Calculated properties

compound; space group; system; theory; γ_surf [J m-2]
CaHo2Zn3; P4/mmm; (001) surface; DFT (r2SCAN); 1.05
KLi2As; Pmmn; (001) surface; r2SCAN+rVV10; 0.46
Li1 Ru2 Sc3; P-3m1; (10-12) face; DFT (r2SCAN); 1.58
Hg1 Zr3; Pm-3n; (221) face; DFT (r2SCAN); 1.89
Al4 Fe5; I4/mmm; (411) face; DFT (r2SCAN); 1.85
Hg1 Tm2; Pnma; (001) face; r2SCAN+rVV10; 1.58
Cu6 Zr5; Cmmm; (001) face; DFT (r2SCAN); 1.74
Ca1 Ni2 Sn1; P6_3/mmc; (0001) face, NM calculation; DFT (r2SCAN); 0.95